Formula; Symmetry; System; Method; Calculated lowest direct bandgap [eV]
SrPb₂F₆ (001) surface; Immm; 18.6 Å film; HSE06; 5.927